KLiMoO4 [Cc]
functional: DFT (r2SCAN)
calculated band gap: 4.99 eV

CaBe2Ge2-type HoIr2Si2
functional: DFT (r2SCAN)
ΔEf: -1.15 eV atom⁻¹

Li4BaNi (102) surface [P4/nbm], spin-unpolarized
functional: DFT (r2SCAN)
work function φ: 2.68 eV

OsAl (111) surface [Pm-3m]
functional: DFT (r2SCAN)
work function φ: 4.91 eV

NbMo (B2) under conditions of molybdenum richness 1
functional: our DFT code (PBE, five facets)
average surface energy per unit area: 2.65 J m-2
spread of the work function Φ: 337 meV
average surface stress f: 2.16 N/m

TiV2Ru5Ge2 [R3m]
functional: DFT (r2SCAN)
remark: the magnetic order is undecided
magnetic moment: 0.20 μ_B/atom

D in Ti-doped Ir (10 ppm solute, T = 500 °C, +1.2 GPa applied)
functional: PBE with harmonic solubility and trapping
remark: positive pressure is hydrostatic tension
common logarithm of the apparent Sieverts' law solubility coefficient in mol/(m³ √Pa): -6.32

Ba–O center in Ga26In10N36 (layer thickness 20 nm)
functional: VASP (PBE+U)
trap level above the valence band edge: 0.5836 eV
log₁₀ of the SRH-limited carrier lifetime: -4.68 s